formula	symmetry	theory	density of electronic states at εF [per eV per atom]
Ga2Ni7Sc3	R-3m	r2SCAN	0.69
AgPd14Se	Amm2	r2SCAN	1.17